[HSE06-D3(BJ)//r²SCAN+rVV10 with a CCSD(T) cluster correction] Si(100)-(2×1), with one F on each dimer atom, etch step (*Ge)(*Si)SiF2 + HF(g) → (*Ge)SiF3 + *SiH (HF breaking the Si-Si back bond; once the site has reacted with 1 F2; Ge in place of one of the site's Si neighbours), 1.18 nm² cell (remark: not checked against measurements): adsorption energy ΔE_ads of the unreacted species (more negative = more strongly bound) = -0.26 eV, ΔE (separated reactants → product) = -1.25 eV
[HSE06-D3(BJ)//r²SCAN+rVV10] (101) surface of α-cristobalite SiO2 with a single-silanol density of 4.9 nm⁻², etch step (*O)Si(CH3)3 + HF(g) → *OH + SiF(CH3)3(g) (HF breaking the last Si-O back bond), A_cell = 1.63 nm² (remark: not checked against measurements): adsorption energy ΔE_ads of the unreacted species (more negative = more strongly bound) = -0.66 eV, ΔE (separated reactants → separated products) = -0.01 eV, adsorbed product complex energy with respect to the isolated reactants = -0.62 eV, desorption energy E_des of the volatile product = 0.61 eV